Compound  Space group  Theory  Result
Ca1 Ga6 Ni1  P4/mmm, no. 123  r2SCAN  formation enthalpy -0.40 eV per atom
Ga1 N4 P1 Zn2  I$\bar{4}$, no. 82  HSEsol  magnetic moment per atom 0.00 μ_B/atom
Ag1 Au5 Si1  P4/mmm, no. 123  r2SCAN  mass density 15.14 g/cm3; E$_{compound}$ − E$_{competing}$ phases 6 meV per atom; cohesive energy E$_{c}$ 3.56 eV per atom; DOS at the Fermi level 0.29 per eV per atom
Lu6WO12  R-3  r2SCAN  formation enthalpy -3.58 eV per atom